PET-OMat-S (machine-learned potential) predicts that the (1 0 0) facet of tetragonal Ga₂In₃ [I4/mmm] (slab thickness = 5.1 Å) has a specific surface energy of 0.5 J/m2. PBEsol gives the (112̄0) facet of rhombohedral AlGaN₂ [R3̄m] (slab thickness = 7.3 Å) a specific surface energy of 2.7 J/m2. PBE+D3 gives the (112̄0) facet of trigonal magnesium germanium nitride [P3m1] (slab thickness = 8.1 Å) (remark: doubtful: it includes the strain energy of another functional's geometry) a specific surface energy of 1.4 J/m2. PBE predicts that the (112̄0) facet of w-boron nitride (slab thickness = 12.8 Å) has a specific surface energy of 2.2 J/m2. PBEsol gives the (0 0 1) facet of monoclinic CoNiSi₂ [P2₁] (slab thickness = 8.8 Å) a specific surface energy of 1.5 J/m2. revPBE gives the (112̄0) facet of zirconium sulfocarbide MAX phase (slab thickness = 6.8 Å) (remark: doubtful: it includes the strain energy of another functional's geometry) a specific surface energy of 2.1 J/m2. PET-OMat-S (machine-learned potential) predicts that the (1 1 1) facet of L12 Co₃Ti (slab thickness = 8.2 Å) has a specific surface energy of 2.2 J/m2. PBE predicts that the (112̄0) facet of anti-CdI2-type disilver monofluoride (slab thickness = 7.4 Å) (remark: doubtful: it includes the strain energy of another functional's geometry) has a specific surface energy of 0.6 J/m2. r²SCAN predicts that the (110) surface of CsRb3 [Fm-3m] (12.0 Å film) (remark: doubtful: it includes the strain energy of another functional's geometry) has a specific surface energy of 0.1 J/m2. LDA gives the (1 0 0) facet of monoclinic Hf₅N₆Nb [C2/m] (slab thickness = 14.2 Å) (remark: doubtful: it includes the strain energy of another functional's geometry) a specific surface energy of 3.3 J/m2. MACE-MPA-0 (machine-learned potential) predicts that the (010) surface of CrTiZrN3 [Imm2] (4.4 Å film) has a specific surface energy of 1.3 J/m2. WC predicts that the (112̄0) facet of hexagonal zinc monosulfide (slab thickness = 5.8 Å) (remark: doubtful: it includes the strain energy of another functional's geometry) has a specific surface energy of 0.6 J/m2. PBE gives the (1 0 1) facet of tetragonal B₂C₂Y [P4/mbm] (slab thickness = 10.2 Å) (remark: doubtful: it includes the strain energy of another functional's geometry) a specific surface energy of 2.0 J/m2. LDA predicts that the (112̄0) facet of rhombohedral GePt₂SiTi₂ [R3m] (slab thickness = 8.3 Å) (remark: doubtful: it includes the strain energy of another functional's geometry) has a specific surface energy of 2.3 J/m2. PET-MAD-S 1.6 (machine-learned potential) predicts that the (101̄0) facet of wurtzite mercury(II) telluride (slab thickness = 4.0 Å) has a specific surface energy of 0.1 J/m2. MACE-MPA-0 (machine-learned potential) predicts that the (1 0 0) facet of orthorhombic AsIn₅P₄ [Imm2] (slab thickness = 4.2 Å) has a specific surface energy of 0.5 J/m2.